{"compound": "Li3RuO4", "space_group": "P2/c, #13", "method": "r2SCAN", "m_e* (DOS) [m₀]": 16, "effective density of states in the conduction band at 300 K [per cm³]": 1.6e+21, "gap to the next-higher conduction band in the same spin channel [eV]": 0.00, "hole effective mass m_h* [m₀]": 8.9, "DOS effective mass m*_DOS (holes) [m₀]": 16, "N_V (300 K) [per cm³]": 1.6e+21}
{"compound": "TeSe2", "space_group": "C2, #5", "method": "r2SCAN+rVV10", "m_e* (DOS) [m₀]": 0.25, "effective density of states in the conduction band at 300 K [per cm³]": 3.2e+18, "ΔE to next CB [eV]": 1.56, "hole effective mass m_h* [m₀]": 0.31, "DOS effective mass m*_DOS (holes) [m₀]": 1.9, "N_V (300 K) [per cm³]": 6.6e+19}
{"compound": "Na2TcI6", "space_group": "R-3, #148", "method": "r2SCAN+rVV10", "m_e* (DOS) [m₀]": 4.2, "effective density of states in the conduction band at 300 K [per cm³]": 2.2e+20, "gap to the next-higher conduction band in the same spin channel [eV]": 0.02, "hole effective mass m_h* [m₀]": 0.99, "DOS effective mass m*_DOS (holes) [m₀]": 1.1, "N_V (300 K) [per cm³]": 2.8e+19}
{"compound": "BiNiPuO6", "space_group": "P-31c, #163", "method": "r2SCAN+U", "m_e* (DOS) [m₀]": 2.7, "effective density of states in the conduction band at 300 K [per cm³]": 1.1e+20, "gap to the next-higher conduction band in the same spin channel [eV]": 0.11, "hole effective mass m_h* [m₀]": 2.3, "DOS effective mass m*_DOS (holes) [m₀]": 4.4, "N_V (300 K) [per cm³]": 2.3e+20}
{"compound": "BaMnFeF7", "space_group": "P21/c, #14", "method": "r2SCAN+U", "m_e* (DOS) [m₀]": 35, "effective density of states in the conduction band at 300 K [per cm³]": 5.1e+21, "gap to the next-higher conduction band in the same spin channel [eV]": 0.00, "E_CBM(opposite spin) − E_CBM [eV]": 3.12, "hole effective mass m_h* [m₀]": 30, "DOS effective mass m*_DOS (holes) [m₀]": 12}
{"compound": "K2IrBr4F2", "space_group": "C2/m, #12", "method": "r2SCAN+rVV10", "m_e* (DOS) [m₀]": 12, "effective density of states in the conduction band at 300 K [per cm³]": 1e+21, "gap to the next-higher conduction band in the same spin channel [eV]": 1.47, "hole effective mass m_h* [m₀]": 3.3, "DOS effective mass m*_DOS (holes) [m₀]": 2.8, "N_V (300 K) [per cm³]": 1.2e+20}
{"compound": "TlRh(CO3)2", "space_group": "R-3, #148", "method": "r2SCAN", "m_e* (DOS) [m₀]": 17, "effective density of states in the conduction band at 300 K [per cm³]": 1.7e+21, "ΔE to next CB [eV]": 0.16, "hole effective mass m_h* [m₀]": 1.7, "DOS effective mass m*_DOS (holes) [m₀]": 3.6, "N_V (300 K) [per cm³]": 1.7e+20}
{"compound": "BaB2S4", "space_group": "Cc, #9", "method": "r2SCAN", "m_e* (DOS) [m₀]": 2.2, "effective density of states in the conduction band at 300 K [per cm³]": 8e+19, "ΔE to next CB [eV]": 0.53, "hole effective mass m_h* [m₀]": 3.2, "DOS effective mass m*_DOS (holes) [m₀]": 4.4, "N_V (300 K) [per cm³]": 2.3e+20}
{"compound": "CaGa2I8", "space_group": "C2/m, #12", "method": "r2SCAN+rVV10", "m_e* (DOS) [m₀]": 0.76, "effective density of states in the conduction band at 300 K [per cm³]": 1.7e+19, "ΔE to next CB [eV]": 0.49, "hole effective mass m_h* [m₀]": 2.6, "DOS effective mass m*_DOS (holes) [m₀]": 6.3, "N_V (300 K) [per cm³]": 4e+20}
{"compound": "C14H16N4O3", "space_group": "P-1", "method": "r2SCAN+rVV10", "m_e* (DOS) [m₀]": 5.1, "effective density of states in the conduction band at 300 K [per cm³]": 2.9e+20, "ΔE to next CB [eV]": 0.38, "hole effective mass m_h* [m₀]": 20, "DOS effective mass m*_DOS (holes) [m₀]": 12, "N_V (300 K) [per cm³]": 1.1e+21}
{"compound": "K3NdSm2Te6", "space_group": "C2/m, #12", "method": "r2SCAN+rVV10", "m_e* (DOS) [m₀]": 1.3, "effective density of states in the conduction band at 300 K [per cm³]": 3.7e+19, "ΔE to next CB [eV]": 0.26, "hole effective mass m_h* [m₀]": 0.53, "DOS effective mass m*_DOS (holes) [m₀]": 1.0, "N_V (300 K) [per cm³]": 2.6e+19}
{"compound": "Rb3V(PO4)2", "space_group": "P-3m1", "method": "r2SCAN+U", "m_e* (DOS) [m₀]": 6.1, "effective density of states in the conduction band at 300 K [per cm³]": 3.8e+20, "gap to the next-higher conduction band in the same spin channel [eV]": 1.19, "hole effective mass m_h* [m₀]": 4.6, "DOS effective mass m*_DOS (holes) [m₀]": 7.1, "N_V (300 K) [per cm³]": 4.8e+20}
{"compound": "C16H10N4", "space_group": "C2, #5", "method": "r2SCAN+rVV10", "m_e* (DOS) [m₀]": 4.7, "effective density of states in the conduction band at 300 K [per cm³]": 2.6e+20, "ΔE to next CB [eV]": 0.60, "hole effective mass m_h* [m₀]": 3.9, "DOS effective mass m*_DOS (holes) [m₀]": 3.1, "N_V (300 K) [per cm³]": 1.4e+20}
{"compound": "Li2YNpCl8", "space_group": "P2/m, #10", "method": "r2SCAN+rVV10", "m_e* (DOS) [m₀]": 11, "effective density of states in the conduction band at 300 K [per cm³]": 9.6e+20, "gap to the next-higher conduction band in the same spin channel [eV]": 0.01, "E_CBM(opposite spin) − E_CBM [eV]": 0.38, "hole effective mass m_h* [m₀]": 5.4, "DOS effective mass m*_DOS (holes) [m₀]": 6.6}
{"compound": "Ag2CdGeTe2Se2", "space_group": "C2, #5", "method": "r2SCAN+rVV10", "m_e* (DOS) [m₀]": 0.079, "effective density of states in the conduction band at 300 K [per cm³]": 5.6e+17, "ΔE to next CB [eV]": 1.67, "hole effective mass m_h* [m₀]": 0.75, "DOS effective mass m*_DOS (holes) [m₀]": 1.3, "N_V (300 K) [per cm³]": 3.6e+19}
{"compound": "Ni2ScSbO6", "space_group": "R3", "method": "r2SCAN+U", "m_e* (DOS) [m₀]": 0.40, "effective density of states in the conduction band at 300 K [per cm³]": 6.2e+18, "gap to the next-higher conduction band in the same spin channel [eV]": 0.63, "E_CBM(opposite spin) − E_CBM [eV]": 0.02, "hole effective mass m_h* [m₀]": 6.1, "DOS effective mass m*_DOS (holes) [m₀]": 15}
{"compound": "Y2(CN2)3 (yttrium carbodiimide)", "space_group": "R-3c, #167", "method": "r2SCAN", "m_e* (DOS) [m₀]": 5.2, "effective density of states in the conduction band at 300 K [per cm³]": 3e+20, "ΔE to next CB [eV]": 0.00, "hole effective mass m_h* [m₀]": 2.9, "DOS effective mass m*_DOS (holes) [m₀]": 12, "N_V (300 K) [per cm³]": 1.1e+21}
{"compound": "KCuCrF6", "space_group": "P21/c, #14", "method": "r2SCAN+U", "m_e* (DOS) [m₀]": 24, "effective density of states in the conduction band at 300 K [per cm³]": 3e+21, "gap to the next-higher conduction band in the same spin channel [eV]": 0.00, "DOS effective mass m*_DOS (holes) [m₀]": 17, "N_V (300 K) [per cm³]": 1.8e+21, "separation of the two highest valence bands in the VBM spin channel [eV]": 0.00}
{"compound": "RbCdInP2", "space_group": "C2/m, #12", "method": "r2SCAN+rVV10", "m_e* (DOS) [m₀]": 0.18, "effective density of states in the conduction band at 300 K [per cm³]": 1.8e+18, "ΔE to next CB [eV]": 0.86, "hole effective mass m_h* [m₀]": 0.72, "DOS effective mass m*_DOS (holes) [m₀]": 1.9, "N_V (300 K) [per cm³]": 6.5e+19}
{"compound": "Co2HAsO6", "space_group": "P1, #1", "method": "r2SCAN+U", "m_e* (DOS) [m₀]": 14, "effective density of states in the conduction band at 300 K [per cm³]": 1.3e+21, "gap to the next-higher conduction band in the same spin channel [eV]": 0.39, "hole effective mass m_h* [m₀]": 10, "DOS effective mass m*_DOS (holes) [m₀]": 13, "N_V (300 K) [per cm³]": 1.1e+21}
{"compound": "CoSbAsO6", "space_group": "P-31c", "method": "r2SCAN+U", "m_e* (DOS) [m₀]": 0.32, "effective density of states in the conduction band at 300 K [per cm³]": 4.6e+18, "gap to the next-higher conduction band in the same spin channel [eV]": 1.13, "hole effective mass m_h* [m₀]": 6.8, "DOS effective mass m*_DOS (holes) [m₀]": 11, "N_V (300 K) [per cm³]": 9.1e+20}
{"compound": "C6H10N4O6", "space_group": "C2/c, #15", "method": "r2SCAN+rVV10", "m_e* (DOS) [m₀]": 14, "effective density of states in the conduction band at 300 K [per cm³]": 1.3e+21, "ΔE to next CB [eV]": 0.00, "hole effective mass m_h* [m₀]": 10, "DOS effective mass m*_DOS (holes) [m₀]": 15, "N_V (300 K) [per cm³]": 1.4e+21}
{"compound": "KNaWF6", "space_group": "P-31c", "method": "r2SCAN+U", "m_e* (DOS) [m₀]": 16, "effective density of states in the conduction band at 300 K [per cm³]": 1.5e+21, "gap to the next-higher conduction band in the same spin channel [eV]": 0.00, "E_CBM(opposite spin) − E_CBM [eV]": 0.93, "DOS effective mass m*_DOS (holes) [m₀]": 22, "N_V (300 K) [per cm³]": 2.6e+21}
{"compound": "GeSeCl2", "space_group": "Pnna, #52", "method": "r2SCAN+rVV10", "m_e* (DOS) [m₀]": 1.6, "effective density of states in the conduction band at 300 K [per cm³]": 5.3e+19, "ΔE to next CB [eV]": 0.00, "hole effective mass m_h* [m₀]": 2.7, "DOS effective mass m*_DOS (holes) [m₀]": 6.2, "N_V (300 K) [per cm³]": 3.9e+20}
{"compound": "Cs3Ag2HP4O14", "space_group": "P-1, #2", "method": "r2SCAN", "m_e* (DOS) [m₀]": 11, "effective density of states in the conduction band at 300 K [per cm³]": 9.1e+20, "gap to the next-higher conduction band in the same spin channel [eV]": 0.00, "hole effective mass m_h* [m₀]": 3.0, "DOS effective mass m*_DOS (holes) [m₀]": 10, "N_V (300 K) [per cm³]": 8.1e+20}
{"compound": "NaSr2CeF8", "space_group": "I-4m2, #119", "method": "r2SCAN+U", "m_e* (DOS) [m₀]": 43, "effective density of states in the conduction band at 300 K [per cm³]": 7e+21, "gap to the next-higher conduction band in the same spin channel [eV]": 0.00, "E_CBM(opposite spin) − E_CBM [eV]": 0.84, "DOS effective mass m*_DOS (holes) [m₀]": 25, "N_V (300 K) [per cm³]": 3.1e+21}
{"compound": "CaLaO(BO3)", "space_group": "Pnma, #62", "method": "r2SCAN", "m_e* (DOS) [m₀]": 0.66, "effective density of states in the conduction band at 300 K [per cm³]": 1.3e+19, "ΔE to next CB [eV]": 0.31, "hole effective mass m_h* [m₀]": 1.9, "DOS effective mass m*_DOS (holes) [m₀]": 2.1, "N_V (300 K) [per cm³]": 7.7e+19}
{"compound": "Ba7Ir6O19", "space_group": "C2/m", "method": "r2SCAN", "m_e* (DOS) [m₀]": 5.6, "effective density of states in the conduction band at 300 K [per cm³]": 3.3e+20, "gap to the next-higher conduction band in the same spin channel [eV]": 0.16, "hole effective mass m_h* [m₀]": 4.5, "DOS effective mass m*_DOS (holes) [m₀]": 5.8, "N_V (300 K) [per cm³]": 3.5e+20}
{"compound": "C14H20O6", "space_group": "P-1", "method": "r2SCAN+rVV10", "m_e* (DOS) [m₀]": 13, "effective density of states in the conduction band at 300 K [per cm³]": 1.2e+21, "ΔE to next CB [eV]": 0.35, "hole effective mass m_h* [m₀]": 4.2, "DOS effective mass m*_DOS (holes) [m₀]": 5.2, "N_V (300 K) [per cm³]": 3e+20}
{"compound": "BaGa2O4 (barium gallate)", "space_group": "P63, #173", "method": "r2SCAN", "m_e* (DOS) [m₀]": 0.39, "effective density of states in the conduction band at 300 K [per cm³]": 6.1e+18, "ΔE to next CB [eV]": 1.79, "hole effective mass m_h* [m₀]": 5.9, "DOS effective mass m*_DOS (holes) [m₀]": 6.7, "N_V (300 K) [per cm³]": 4.3e+20}
{"compound": "GaF3", "space_group": "Pnma", "method": "r2SCAN", "m_e* (DOS) [m₀]": 0.51, "effective density of states in the conduction band at 300 K [per cm³]": 9.1e+18, "ΔE to next CB [eV]": 2.55, "hole effective mass m_h* [m₀]": 10, "DOS effective mass m*_DOS (holes) [m₀]": 17, "N_V (300 K) [per cm³]": 1.7e+21}
{"compound": "Fr5TlF6", "space_group": "C2/m, #12", "method": "r2SCAN", "m_e* (DOS) [m₀]": 3.2, "effective density of states in the conduction band at 300 K [per cm³]": 1.4e+20, "ΔE to next CB [eV]": 0.29, "hole effective mass m_h* [m₀]": 7.9, "DOS effective mass m*_DOS (holes) [m₀]": 12, "N_V (300 K) [per cm³]": 1.1e+21}